| Formula | Space group | System | Theory | Result |
|---|---|---|---|---|
| BaAsSe3 | P21/c, no. 14 | selenium-site phosphorus, site multiplicity 4, Wyckoff letter e, coordinates 0.36 0.5 0.27 | r²SCAN+rVV10 with HSE06 band edges | unpaired electron count at charge +1 0.00; unpaired electron count at charge 0 1; unpaired electron count at charge -1 0.00 |
| Sr2ZnSbP | P21/m | Mn on Zn's site | r²SCAN+rVV10 with HSE06 band edges | unpaired electron count at charge 0 5; unpaired electron count at charge -1 4 |